La2TiPd3Sb4 in P-4m2 was studied in r2SCAN, where its La local moment equals 0.11 μB and its Ti local moment equals 1.09 μB. Within r2SCAN, Ba4Ta2O9 in C2/c is found to have a conduction-band density-of-states effective mass of 1.2 m_0, an effective density of states at the conduction band edge at 300 K of 3.4e+19 cm⁻³, a gap to the next-higher conduction band of 0.12 eV, a hole effective mass mp* of 3.5 m_0, a density of states effective mass of holes of 5.6 m_0 and a hole effective density of states (Nv) at 300 K of 3.3e+20 cm⁻³.